Computed values

## HfZrFe2Ir2Al2 (space group P-4m2)
DFT-r2SCAN results
B0: 211 GPa

## Ti2Pt3Cu3 (space group R32)
DFT-r2SCAN results
B0: 181 GPa

## CaIrGaSn (space group Amm2)
DFT-r2SCAN results
B0: 75 GPa

## YSc2N3 (space group Immm)
DFT-r2SCAN results
B0: 194 GPa

## ZrCo6Ga6 (space group Immm)
DFT-r2SCAN results
B0: 152 GPa

## ScRu3C (space group Pm-3m)
DFT-r2SCAN results
B0: 253 GPa

## Sm(SO4)(OH) (space group P21/c)
DFT-r2SCAN results
B0: 94 GPa

## Mg2VO3(PO4) (space group Cm)
DFT-r2SCAN results
B0: 114 GPa

## Ca2RhIr3Ga4 (space group P-4m2)
DFT-r2SCAN results
B0: 129 GPa

## PrGa2Al2 (space group I4/mmm)
DFT-r2SCAN results
B0: 81 GPa

## ErCo2B2 (space group I4/mmm)
DFT-r2SCAN results
B0: 157 GPa

## HfMoO4 (space group C2/m)
r2SCAN+U results
B0: 230 GPa

## CrVTe4 (space group C2/m)
r2SCAN+rVV10 results
B0: 39 GPa

## La3YAu4 (space group P4/mmm)
DFT-r2SCAN results
B0: 77 GPa

## Ti6Sb2S (space group P-62m)
DFT-r2SCAN results
B0: 131 GPa

## La2Sb (space group P4/nmm)
r2SCAN+rVV10 results
B0: 54 GPa

## Y6SnSb2Te3 (space group C2/m)
r2SCAN+rVV10 results
B0: 64 GPa

## CaPtZnAl2 (space group I4mm)
DFT-r2SCAN results
B0: 82 GPa

## Zr4AuZn3 (space group Pmm2)
DFT-r2SCAN results
B0: 118 GPa

## Nb3GaSi (space group Cmmm)
DFT-r2SCAN results
B0: 191 GPa

## LiCoPO4 (space group Pnma)
r2SCAN+U results
B0: 103 GPa

## NaBi2FeO6 (space group R3)
r2SCAN+U results
B0: 109 GPa

## KPN2 (space group I-42d)
DFT-r2SCAN results
B0: 151 GPa

## Zr2Pt2In (space group P4/mbm)
DFT-r2SCAN results
B0: 160 GPa